DFT results

crystal & symmetry & system & experiment & theory & remark & result \\
\hline
TaSiAs & P4/nmm & neutral Ta vacancy, 24-atom cell & - & PBE & - & mean outward shift of the defect site's first shell of neighbours -0.031 Å; largest shift of a host atom 0.090 Å \\
AlGa$_{2}$N$_{3}$ & Cm & - & - & AM05 & doubtful: it includes the strain energy of another functional's geometry & formation energy -0.82 eV/atom \\
RhZn$_{5}$Ti$_{2}$ & I4/mmm & - & - & PBE & - & density of states within about 0.4 eV of the Fermi level 0.800 states/eV per atom \\
carbon & - & substitutional nitrogen dopant in a sheet, substituted fraction x = 1/32 & - & RPBE & doubtful & net spin moment of the cell 0.500 μB; largest spin moment on one atom 0.045 μB \\
Si$_{2}$CGe(11$\bar{2}$0) slab & R3m & t$_{film}$ = 10.0 Å & - & SCAN & doubtful & density of states within about 0.2 eV of the Fermi level 0.278 states/eV per atom \\
silicon(IV) selenide & Ibam & boron dopant on a silicon site, 8.33% B-doped & - & PBE+D3 & doubtful: the moment doesn't fit the electron count, so bands are partly filled on this k-mesh & net spin moment of the cell 0.888 μB; largest spin moment on one atom 0.101 μB \\
Ga3AsSb2 & P3m1 & - & - & WC & doubtful & density of states within about 0.4 eV of the Fermi level 0.044 states/eV per atom \\
BiSb$_{3}$S$_{4}$Br$_{4}$ & Pm & - & - & PBE+D4 & - & computed band gap 1.57 eV \\
Zn$_{4}$CdMgO$_{6}$ & Cm & - & - & LDA & doubtful: it includes the strain energy of another functional's geometry & energy of mixing from MgZn2O3 and CdZn2O3 in the Cm structure -1.761 meV/atom \\
ZnMnTe2 & P312 & - & - & SevenNet-l3i5 (machine-learned potential) & not the ground state & bulk modulus 45 GPa \\
LaMnAs & - & (100) film, about 8 Å thick (on the ordered crystal's own axes), with Pr for the outermost La & - & PBEsol & - & net magnetic moment 0.91 μB/atom \\
MgP$_{2}$SnS$_{6}$ & - & two-dimensional structure & - & rSCAN & - & ionization energy 5.96 eV \\
ordered Si$_{0.125}$Ge$_{0.875}$ & Amm2 & aluminum dopant on a germanium site (site 2 of 5), substituted fraction x = 1/28 & - & PBE & - & lattice constant a 4.053 Å; lattice constant b 8.110 Å; lattice constant c 11.43 Å; mean distance from the doped site to its 4 nearest neighbours 2.482 Å; change in volume per atom -0.085 % \\
Na3BiO4 & P2/c & - & formation enthalpy -291 kcal/mol (298 K) & MACE-MPA-0 (machine-learned potential) & - & formation energy -1.51 eV/atom \\
Pd4Se5S3 & R3 & - & - & SevenNet-0 (machine-learned potential) & - & formation energy -0.25 eV/atom \\
ordered Ga$_{0.5}$Al$_{0.5}$Sb & Pm & silicon dopant on a gallium site (site 2 of 3), substituted fraction x = 1/6 & - & LDA & doubtful: it includes the strain energy of another functional's geometry & substitution energy 1.22 eV \\
sinoite (disilicon dinitride oxide) & - & neutral nitrogen vacancy, 40-atom cell, chemical potentials of the pure elements & - & MACE-MPA-0 (machine-learned potential) & - & formation energy 4.77 eV \\
Ge & Ia-3 & (110) surface, 10.0 Å film, hydrogen-capped & - & PBE & - & density of states within about 0.2 eV of the Fermi level 0.024 states/eV per atom \\
trigonal tellurium(10$\bar{1}$1) slab & P3$_{1}$21 & t$_{film}$ = 14.8 Å & Te (P3121): work function 4.73 eV (thermal work function) & TPSS & - & work function 5.20 eV \\
Zn$_{6}$S$_{5}$Se & P3m1 & gallium dopant on a zinc site (site 4 of 6), substituted fraction x = 1/18 & - & rev-vdW-DF2+U & - & computed widest gap near the Fermi level 1.236 eV; computed gap between filled and empty levels 0.000 eV \\
zincblende Si$_{0.5}$Ge$_{0.5}$(110) slab & - & 7.9-Å-thick slab passivated with hydrogen & - & r2SCAN & - & surface energy relative to the bulk and H2 molecules 0.245 J/m² \\
ordered Cd$_{0.5}$Zn$_{0.5}$O & Pmn2$_{1}$ & aluminum dopant on a zinc site, substituted fraction x = 1/8 & - & r2SCAN & - & computed widest gap near the Fermi level 0.572 eV; computed gap between filled and empty levels 0.000 eV \\
AlGa$_{2}$YN$_{4}$ & P2/m & - & - & PBE & doubtful & hole mass (harmonic mean over directions) 0.485 m_e \\
NbPSe(001) slab & Immm & t$_{film}$ = 6.2 Å & - & r2SCAN & - & density of states within about 0.2 eV of the Fermi level 0.409 states/eV per atom \\
PtPd & - & (101)-cut slab, roughly 11 Å in thickness, a {111} face of the cubic parent, outermost palladium substituted with gold & - & WC & doubtful & density of states within about 0.2 eV of the Fermi level 1.592 states/eV per atom \\
CuSO4 & Cmcm & - & CuSO4 (chalcocyanite, Pnma): density 3.902 g/cm³ (synthetic, from X-ray cell) & PBEsol & - & density 4.032 g/cm³; mean distance to the nearest neighbour 1.561 Å; lattice constant a 5.215 Å; lattice constant b 7.783 Å; lattice constant c 6.477 Å; mean distance from S to its 4 nearest neighbours 1.488 Å \\
LiSnSb & Cmc21 & (100) surface, 4.3 Å film & - & PBEsol & - & mean distance to the nearest neighbour 2.765 Å; distance between the film's outermost nuclei 2.670 Å; shortest distance between two atoms 2.711 Å \\
Al$_{2}$CS & R3m & - & - & PBE & - & formation energy -0.48 eV/atom \\
MgSn2O4 & Imma & neutral Sn-on-Mg antisite, 28-atom cell & - & HSE06@PBE & - & computed widest gap near the Fermi level 1.645 eV; computed gap between filled and empty levels 1.645 eV \\
CdPt$_{3}$(111) slab & Pm$\bar{3}$m & t$_{film}$ = 9.2 Å & - & PBEsol & - & density of states within about 0.2 eV of the Fermi level 1.028 states/eV per atom \\
cubic potassium tetrahydroborate(001) slab & F$\bar{4}$3m & t$_{film}$ = 10.0 Å & - & LDA & - & ionization energy 6.75 eV \\
lithium tetraselenophosphate & I$\bar{4}$2m & - & - & r2SCAN & - & volume 23.0 Å³/atom \\